Simulation summary

With r2SCAN + spin-orbit coupling, we obtain for W₃Se₂S₄ (space group P3m1, #156) (remark: The undoped crystal's own electrons and holes change the coefficient by 10 μV/K or more up to 10¹⁹ per cm³ at 900 K, and the second set's often at heavier doping and lower temperature too. Those values hang on the gap, and on giving electrons and holes the same relaxation time. r2SCAN usually makes a gap too narrow. HSE06 gives these bands a gap of 1.06 eV) an undoped conductivity σ along lattice vector a divided by scattering time τ at 600 K of 0.0043 ×10¹⁸ per Ω m s and an undoped conductivity σ along lattice vector a divided by scattering time τ at 900 K of 0.092 ×10¹⁸ per Ω m s. With r2SCAN + spin-orbit coupling, we obtain for BaMg2Sn2 (space group P4/nmm) (remark: The undoped crystal's own electrons and holes change the coefficient by 10 μV/K or more up to 10²¹ per cm³ at 300 K, up to 10²¹ at 600 K and up to 10²¹ at 900 K, and the second set's often at heavier doping and lower temperature too. Those values, of which some even have their sign reversed, hang on the overlap, and on giving electrons and holes the same relaxation time. r2SCAN can close a real gap. HSE06 gives these bands no gap) an electrical conductivity per relaxation time σ/τ of the undoped material at 300 K of 180 ×10¹⁸ per Ω m s, an electrical conductivity per relaxation time σ/τ of the undoped material at 600 K of 180 ×10¹⁸ per Ω m s and an electrical conductivity per relaxation time σ/τ of the undoped material at 900 K of 180 ×10¹⁸ per Ω m s. Calculations on chalcopyrite copper gallium diselenide with r2SCAN + spin-orbit coupling (remark: The undoped crystal's own electrons and holes change the coefficient by 10 μV/K or more up to 10¹⁸ per cm³ at 600 K and up to 10¹⁹ at 900 K, and the second set's often at heavier doping and lower temperature too. Those values, of which some even have their sign reversed, hang on the gap, and on giving electrons and holes the same relaxation time. r2SCAN usually makes a gap too narrow. HSE06 gives these bands a gap of 1.30 eV) yield an undoped conductivity σ along lattice vector a divided by scattering time τ at 300 K of 2.8e-05 ×10¹⁸ per Ω m s, an undoped conductivity σ along lattice vector a divided by scattering time τ at 600 K of 0.018 ×10¹⁸ per Ω m s, an undoped conductivity σ along lattice vector a divided by scattering time τ at 900 K of 0.21 ×10¹⁸ per Ω m s, a σ_c/τ (undoped, 300 K) of 3.3e-05 ×10¹⁸ per Ω m s, a σ_c/τ (undoped, 600 K) of 0.020 ×10¹⁸ per Ω m s and a σ_c/τ (undoped, 900 K) of 0.22 ×10¹⁸ per Ω m s. With r2SCAN + spin-orbit coupling, we obtain for ordered Hg₀.₂₅Cd₀.₇₅O (space group Pmn2₁, #31) (remark: The undoped crystal's own electrons and holes change the coefficient by 10 μV/K or more up to 10²⁰ per cm³ at 300 K, up to 10²⁰ at 600 K and up to 10²¹ at 900 K, and the second set's often at heavier doping and lower temperature too. Those values, of which some even have their sign reversed, hang on the gap, and on giving electrons and holes the same relaxation time. r2SCAN usually makes a gap too narrow. HSE06 gives these bands a gap of 0.56 eV) an undoped conductivity σ along lattice vector a divided by scattering time τ at 300 K of 1.3 ×10¹⁸ per Ω m s, an undoped conductivity σ along lattice vector a divided by scattering time τ at 600 K of 3.6 ×10¹⁸ per Ω m s, an undoped conductivity σ along lattice vector a divided by scattering time τ at 900 K of 6.1 ×10¹⁸ per Ω m s, a σ_bb/τ at zero doping and T = 300 K of 1.3 ×10¹⁸ per Ω m s, a σ_bb/τ at zero doping and T = 600 K of 3.5 ×10¹⁸ per Ω m s and a σ_bb/τ at zero doping and T = 900 K of 6.0 ×10¹⁸ per Ω m s.